Experiment gives CoNi (Fm-3m) a saturation moment per atom of 1.2 μB (extrapolated to 0 K and infinite field, magnetic induction).
Task: estimate the LDA result for L10 CoNi (space group P4/mmm) (1 + 1 superlattice).
Answer: magnetization M 1.1 μB/atom

In experiments on ZrS2 (hexagonal, P-3m1), the density is 3.87 g/cm³.
Q: What does r2SCAN+rVV10 give for ZrS2 (space group R-3m)?
A: The unit-cell edge length a is 3.676 angstrom, the c-axis lattice parameter is 35.52 angstrom, the density is 3.724 g/cm^3, the average nearest-neighbor distance ⟨dNN⟩ is 2.566 angstrom and the mean interatomic distance between sulfur and its 3 nearest neighbouring atoms is 2.566 angstrom.